PBEsol predicts that the (1 0 0) facet of Ti₂WSi₆ [No. 12] (film 8.1 angstroms in thickness) has an E_surf of 1.90 J m-2.
LDA predicts that the (101̄1) facet of AuCu₄ [No. 166] (film 6.9 angstroms in thickness) has a near-Fermi-level density of states (DOS, window half-width ≈ 0.2 eV) of 0.319 states/eV per atom.
PBE+D3(BJ) predicts that ordered GaTe₀.₂₅Se₀.₅S₀.₂₅ [No. 156] has a calculated occupied-unoccupied gap of 0.056 eV.
PBEsol predicts that an isolated sheet of ZrSeTe [No. 156] (N = 3 layers) has a near-Fermi-level density of states (DOS, window half-width ≈ 0.2 eV) of 0.259 states/eV per atom.